Computed values

## Ba$_{2}$CaMgZn$_{2}$Se$_{6}$ (C2/m)
GGA-PBEsol results
relative permittivity ε$_{r}$ (electronic contribution, averaged over directions): 6.458
long-wavelength refractive index n$_{∞}$ averaged over polarisation directions: 2.541

## Al$_{2}$GeSe (I-42d), +3% biaxial strain in the (001) plane, other dimensions held
EV93 results
relative permittivity ε$_{r}$ (electronic contribution, averaged over directions): 9.828
long-wavelength refractive index n$_{∞}$ averaged over polarisation directions: 3.135

## Ca$_{4}$NPSe (Cmcm)
GGA-PBEsol results
remark: doubtful
relative permittivity ε$_{r}$ (electronic contribution, averaged over directions): 7.525
long-wavelength refractive index n$_{∞}$ averaged over polarisation directions: 2.743

## Ga$_{3}$InS$_{6}$ (R3)
r²SCAN results
remark: doubtful
relative permittivity ε$_{r}$ (electronic contribution, averaged over directions): 8.979
long-wavelength refractive index n$_{∞}$ averaged over polarisation directions: 2.997

## SbNO (P3$_{2}$)
r2SCAN+D3(BJ) results
relative permittivity ε$_{r}$ (electronic contribution, averaged over directions): 4.615
long-wavelength refractive index n$_{∞}$ averaged over polarisation directions: 2.148

## RbP$_{3}$ (I4/mcm)
r²SCAN results
relative permittivity ε$_{r}$ (electronic contribution, averaged over directions): 4.536
long-wavelength refractive index n$_{∞}$ averaged over polarisation directions: 2.130

## Ga2Te5 (I4/m), +2.4% uniaxial strain along [001]
GGA-PBEsol results
remark: doubtful
relative permittivity ε$_{r}$ (electronic contribution, averaged over directions): 17.01
long-wavelength refractive index n$_{∞}$ averaged over polarisation directions: 4.125

## Pb3CdS4 (C2/m)
GGA-PBEsol results
remark: doubtful
relative permittivity ε$_{r}$ (electronic contribution, averaged over directions): 14.99
long-wavelength refractive index n$_{∞}$ averaged over polarisation directions: 3.871